Simulation summary

Compound  Symmetry  System  Functional  Remark  Result  experiment
monoclinic Pd2CoNiGe2Si2  Pm, no. 6  superlattice, 1/1 stacking  DFT (PBEsol)  -  volume 14 Å³/atom  -
α-NiS  P63/mmc  -  RPBE  -  formation energy -0.2 eV/atom  formation enthalpy = -92.8 kJ/mol (NiAs type, 298 K)
AlGaAs2  P3m1  3 + 3 superlattice  DFT (PBEsol)  -  density 4.489 g/cm³; mean distance to the nearest neighbour 2.453 Å; lattice constant a 3.999 Å; lattice constant c 19.75 Å; mean distance from Ga to its 4 nearest neighbours 2.455 Å; mean distance from Al to its 4 nearest neighbours 2.457 Å  -
HfZrSiGeO8  P2  2 + 2 superlattice  HSE06@PBE  -  calculated band gap 6.3 eV  -
hexagonal tungsten disulphide  P63/mmc, no. 194  -  PBE+D3(BJ)  -  density 7.873 g/cm³; mean distance to the nearest neighbour 2.407 Å; lattice constant a 3.154 Å; lattice constant c 12.14 Å; mean distance from S to its 3 nearest neighbours 2.407 Å  density = 7.5 g/cm³ (tungstenite, hexagonal, 283 K), a = 3.15, c = 12.27 Å (2H)
PbGeSe2Te  -  atomically thin sheet, 180°-twisted bilayer, Se-on-Te stacking  rVV10  -  density of states within about 0.2 eV of the Fermi level 0.756 states/eV per atom; binding energy of the two layers 0.472 J/m²  -
trigonal Ga3PAsSb  P3m1, no. 156  -  PET-OMAD-S (machine-learned potential)  -  formation energy -0.2 eV/atom  -
tetragonal Li2SrTaNbO7  I4mm, no. 107  superlattice, 1/1 stacking  DFT (LDA)  -  formation energy -3.1 eV/atom  -
tetragonal AlGaP2  P-4m2, no. 115  superlattice, 3/3 stacking  DFT (PBE)  -  volume 21 Å³/atom  -
monoclinic In2AlGaN4  Pm, no. 6  superlattice, 2/2 stacking  PBE+D3  -  volume 13 Å³/atom  -
tetragonal Ca4AsPO  I4mm, no. 107  superlattice, 3/3 stacking  PW91  doubtful: it includes the strain energy of another functional's geometry  formation energy -1.8 eV/atom  -
tetragonal PbGeZn2O4  P4mm, no. 99  superlattice, 1/1 stacking  HSE06@PBE  -  calculated band gap 2.7 eV  -
face-centered cubic metallic lead  -  -  DFT (PBE)  doubtful  density of states within about 0.4 eV of the Fermi level 0.530 states/eV per atom  -
CsLaHfZrO6  Amm2  2 + 2 superlattice  DFT (PBE)  -  formation energy -3.1 eV/atom  -
In2Ga2P2SbAs  Pmm2  2 + 2 superlattice  DFT (PBE)  -  volume 27 Å³/atom  -
InGaSeTe  -  atomically thin sheet  optB88-vdW  doubtful: it includes the strain energy of another functional's geometry  formation energy -0.4 eV/atom  -